Computed values

4H-carborundum, sulfur–vacancy defect pair (SC–VSi), at the h site of Si and the k site of C, spin moment 1 μB in charge state +1 and 2 μB in charge state 0; HISS (remark: the spin is unsure; may be a broken-symmetry spin state; such values missed their lab check); vertical photoluminescence energy for electron capture at charge +1 1.50 eV; Franck-Condon photoionization energy for electron release from charge 0 2.39 eV; E<sub>em</sub> for hole capture at q = 0 (vertical, if radiative) 1.29 eV; vertical photoionization energy for hole emission from charge state +1 2.18 eV
α-aluminum(III) oxide in #167, manganese atom occupying an aluminum lattice site (MnAl), total magnetic moment 3 μB for q = +1 and 4 μB for q = 0; r²SCAN (remark: a lower electronic state was found; such energies were too low in their lab check); vertical photoluminescence energy for electron capture at charge +1 3.23 eV; Franck-Condon photoionization energy for electron release from charge 0 5.97 eV; E<sub>em</sub> for hole capture at q = 0 (vertical, if radiative) 1.18 eV; vertical photoionization energy for hole emission from charge state +1 3.92 eV
aluminium nitride (AlN), beryllium–vacancy defect pair (BeAl–VN), total magnetic moment 1 μB for q = +1 and 0 μB for q = 0; r²SCAN (remark: such energies were too low in their lab check); vertical photoluminescence energy for electron capture at charge +1 2.52 eV; Franck-Condon photoionization energy for electron release from charge 0 4.70 eV; E<sub>em</sub> for hole capture at q = 0 (vertical, if radiative) 0.21 eV; vertical photoionization energy for hole emission from charge state +1 2.38 eV
diamond cubic Si in Fd-3m, B on Si's site next to interstitial C, net spin 0 μB at charge +1 and 1 μB at charge 0; DD-r2SCAN (remark: such values missed their lab check); vertical photoluminescence energy for electron capture at charge +1 0.15 eV; vertical photoionization energy for hole emission from charge state +1 1.00 eV
rutile (titanium(IV) oxide), palladium atom occupying a titanium lattice site (PdTi), total magnetic moment 0 μB for q = 0 and 1 μB for q = -1; DD-r2SCAN (remark: depends on the cell's size; the host also self-traps holes; such values missed their lab check); E<sub>em</sub> for hole capture at q = -1 (vertical, if radiative) 0.91 eV; vertical photoionization energy for hole emission from charge state 0 2.77 eV
gallium mononitride (GaN), indium–hydrogen defect pair (In<sub>Ga</sub>–H<sub>i</sub>), net spin moment: 1 μB for charge 0, 0 μB for charge -1, metastable defect configuration for charge 0; r²SCAN (remark: one charge is never the lowest (negative U); the pair isn't bound at some charges; such energies were too low in their lab check); vertical photoluminescence energy for electron capture at charge 0 0.15 eV; Franck-Condon photoionization energy for electron release from charge -1 1.62 eV; E<sub>em</sub> for hole capture at q = -1 (vertical, if radiative) 0.74 eV; vertical photoionization energy for hole emission from charge state 0 2.22 eV
rhombohedral lanthanum aluminium oxide in #167, iron atom occupying an aluminum lattice site (FeAl), total magnetic moment 3 μB for q = +2 and 2 μB for q = +1; r²SCAN (remark: the spin is unsure; such energies were too low in their lab check); vertical photoluminescence energy for electron capture at charge +2 3.01 eV; Franck-Condon photoionization energy for electron release from charge +1 4.31 eV; E<sub>em</sub> for hole capture at q = +1 (vertical, if radiative) 0.08 eV; vertical photoionization energy for hole emission from charge state +2 1.38 eV
ordered Hf<sub>0.5</sub>Zr<sub>0.5</sub>O<sub>2</sub> in #7, carbon–hydrogen defect pair (C<sub>O</sub>–H<sub>i</sub>), at an O site coordinated by 2 Hf and 1 Zr (mean distance 2.11 Å), magnetic moment 1 μB in charge state 0 and 0 μB in charge state -1, metastable configuration in charge state -1; r²SCAN (remark: one charge is never the lowest (negative U); the host also self-traps holes; such energies were too low in their lab check); E<sub>em</sub> for hole capture at q = -1 (vertical, if radiative) 1.06 eV; vertical photoionization energy for hole emission from charge state 0 3.15 eV
monoclinic hafnium(IV) oxide, carbon–lanthanum defect pair (CO–LaHf), O site surrounded by 4 Hf atoms averaging 2.20 Å away, m<sub>tot</sub>(q = -2) = 1 μB, m<sub>tot</sub>(q = -3) = 0 μB, q = -3 not in its ground-state configuration; HSE06 (remark: the pair isn't bound at some charges; such energies were too low in their lab check); vertical photoluminescence energy for electron capture at charge -2 0.84 eV; Franck-Condon photoionization energy for electron release from charge -3 2.72 eV
C in Fd-3m, Pt on C's site, net spin 1 μB at charge +1 and 0 μB at charge 0; DD-r2SCAN (remark: the spin is unsure; a lower electronic state was found; such values missed their lab check); vertical photoluminescence energy for electron capture at charge +1 2.61 eV; Franck-Condon photoionization energy for electron release from charge 0 3.31 eV; E<sub>em</sub> for hole capture at q = 0 (vertical, if radiative) 2.28 eV; vertical photoionization energy for hole emission from charge state +1 2.97 eV
α-quartz silicon(IV) oxide in #154, phosphorus–hydrogen defect pair (P<sub>Si</sub>–H<sub>i</sub>), net spin moment: 1 μB for charge +1, 0 μB for charge 0, metastable defect configuration for charge 0; DD-r2SCAN (remark: it has rearranged away from the named sites; one charge is never the lowest (negative U); such values missed their lab check); vertical photoluminescence energy for electron capture at charge +1 3.84 eV; Franck-Condon photoionization energy for electron release from charge 0 7.97 eV; E<sub>em</sub> for hole capture at q = 0 (vertical, if radiative) 2.61 eV; vertical photoionization energy for hole emission from charge state +1 6.74 eV
monoclinic zirconium(IV) oxide in #14, arsenic atom occupying a zirconium lattice site (AsZr), total magnetic moment 0 μB for q = +1 and 1 μB for q = 0; HISS (remark: one charge is never the lowest (negative U); the host also self-traps holes; such values missed their lab check); E<sub>em</sub> for hole capture at q = 0 (vertical, if radiative) 1.11 eV; vertical photoionization energy for hole emission from charge state +1 5.86 eV
A-lanthanum sesquioxide, carbon atom occupying a lanthanum lattice site (CLa), net spin moment: 1 μB for charge 0, 0 μB for charge -1, metastable defect configuration for charge 0; DD-r2SCAN (remark: it has rearranged away from the named sites; one charge is never the lowest (negative U); the host also self-traps holes; such values missed their lab check); E<sub>em</sub> for hole capture at q = -1 (vertical, if radiative) 1.16 eV; vertical photoionization energy for hole emission from charge state 0 5.13 eV